Calculated properties

When FeCo₂Ni₂Pt (Amm2) (57% unlike-species pairs, Amm2 ordering) is calculated with r2SCAN, the volume is 11.7 A^3/atom. When tetragonal SrZrO₃ (I4/mcm) (pressurized to 12 GPa) is calculated with TASK (remark: doubtful), the orientationally averaged effective hole mass (harmonic average) is 0.812 m₀. When gamma-Na₂UF₆ is calculated with SevenNet-l3i5 (machine-learned potential), the K0 is 39 GPa. When GeH₃BCl₅NSi (P2₁/m) (pressurized to 1 GPa) is calculated with r²SCAN-L, the orientationally averaged effective hole mass (harmonic average) is 2.393 m₀. We ran optPBE-vdW on La₂CoRu₂Ni (C2/m) (fixed La₂IrRu₂Ni cell) and found that its density of states N(E) averaged over approximately EF ± 0.2 eV is 0.923 states/eV per atom, its spin polarization P close to the Fermi level is -18.45 % and its maximum spin magnetic moment on a single atom is 0.976 μ_B. When LiScSeTe (R3m) is calculated with HSE06 (remark: doubtful), the orientationally averaged effective hole mass (harmonic average) is 0.856 m₀. When BaNbB4 (P6/mmm) is calculated with PET-OMat-S (machine-learned potential), the volume is 12.1 A^3/atom. We ran PBEsol on CsZnInCl₆ (P312) (remark: without LO-TO splitting) and found that its maximum zone-center phonon frequency (no LO-TO splitting) is 272 1/cm.